Ba₂SbVO₆ (Pm) was studied in DFT (PBE), where its magnetization M equals 0.07 μB per atom.
Within r2SCAN+D3(BJ), Cs2MoTlF6 (Fm-3m) is found to have a magnetization M of 0.30 μB per atom.
GaFe₂N (P2₁) was studied in DFT (PBEsol), where its magnetization M equals 0.47 μB per atom.
Within MS2, MoBaAs₂O₈ (C2/m) is found to have a magnetization M of 0.17 μB per atom.
A sheet of FeCl2 (R-3m) (1 layer) was studied in DFT-LDA, where its magnetization M equals 1.33 μB per atom.
Within PBE+D3(BJ), VHfSe₄ (P2/m) is found to have a magnetization M of 0.19 μB per atom.
The (10-10) surface of alpha-MnTe (P63/mmc) (3.7 Å film) was studied in DFT-LDA (remark: not the ground state), where its magnetization M equals 2.07 μB per atom.
NiCoB (Fmmm) was studied in LAK, where its magnetization M equals 0.54 μB per atom.
Within BLYP, the (110) surface of MnPtSb (F-43m) (8.8 Å film) is found to have a magnetization M of 1.33 μB per atom.
Fe₈CN (Fm3̄m) was studied in r2SCAN+rVV10, where its magnetization M equals 2.17 μB per atom.
The (110) surface of MnFeNi2 (Pmmm) (4.0 Å film) was studied in DFT (PBEsol) (remark: not the ground state), where its magnetization M equals 1.94 μB per atom.
CuCoFe₂ (Pmmm) was studied in revPBE, where its magnetization M equals 1.69 μB per atom.
Ru₅Co₄Rh₃ (C2) was studied in LAK, where its magnetization M equals 0.67 μB per atom.
A (010) film of TiGeSi (about 9 Å thick (on the ordered crystal's own axes), with V for the outermost Ge) was studied in r2SCAN meta-GGA, where its magnetization M equals 0.32 μB per atom.
Within DFT-LDA, a nanosheet of V₂CO₂ (I4̄m2) (2L) is found to have a magnetization M of 0.14 μB per atom.
The (100) facet of NbTiO₄ (I4̄m2) (film 7.8 angstroms in thickness) was studied in r2SCAN meta-GGA, where its magnetization M equals 0.01 μB per atom.
Within DFT (PBEsol), the (100) facet of ErTaO₄ (erbium tantalate) (I4̄m2) (film 4.0 angstroms in thickness) is found to have a magnetization M of 0.50 μB per atom.
Within DFT (PBE), NiCoSr₂O₅ (P4/mmm) is found to have a magnetization M of 0.45 μB per atom.
A (110) surface slab of Au (gold) (roughly 9 Å in thickness, outermost Au sites occupied by Ni) was studied in DFT (PBE), where its magnetization M equals 0.20 μB per atom.
Within PBE+U, the (100) surface of TiVO4 (Pmn21) (3.7 Å film) is found to have a magnetization M of 0.17 μB per atom.
Within r2SCAN meta-GGA, MnFe6 (C2/m) is found to have a magnetization M of 2.75 μB per atom.
The (110) facet of fct iron platinum (film 5.7 angstroms in thickness) was studied in DFT (PBE), where its magnetization M equals 1.76 μB per atom.
Mn₂P₂As₃BrCl₂ (Cm) was studied in DFT (PBE), where its magnetization M equals 0.86 μB per atom.
Within DFT (PBE), Ni₂MnScP₂ (Pmc2₁) is found to have a magnetization M of 0.57 μB per atom.
V2MnCo (P4/mmm) was studied in rev-vdW-DF2, where its magnetization M equals 0.40 μB per atom.
The (112̄0) facet of PtNi (R3̄m) (film 9.4 angstroms in thickness) was studied in DFT (PBEsol), where its magnetization M equals 0.54 μB per atom.
A (110) surface slab of Ni₃Pd (slab thickness ca. 8 Å, Miller indices {111} in the underlying cubic lattice, In substitution at the outermost Pd positions) was studied in DFT (PBE), where its magnetization M equals 0.40 μB per atom.
ZnMnPCl (R3m) was studied in PBE+D3(BJ) (remark: not the ground state; doubtful: the k-mesh, or the interpolation on it, may be too coarse), where its magnetization M equals 1.24 μB per atom.
A (001) surface slab of RuCo (thickness t ≈ 12 Å) was studied in r2SCAN meta-GGA, where its magnetization M equals 0.84 μB per atom.
The (100) facet of Cu₃Ni₂ (C2/m) (film 3.6 angstroms in thickness) was studied in DFT-LDA, where its magnetization M equals 0.17 μB per atom.
Within DFT-LDA, CoMn₇La₄Ge₄ (R3m) is found to have a magnetization M of 0.17 μB per atom.
Within DFT (PBE), the (110) facet of B2 iron monoaluminide (film 8.1 angstroms in thickness) is found to have a magnetization M of 0.71 μB per atom.